First-principles data

compound & space group & system & functional & minimum Ta–Ta separation [angstrom] \\
\hline
Y7TaIr6Au2 & Imm2 & far pair & DFT (r2SCAN) & 4.625 \\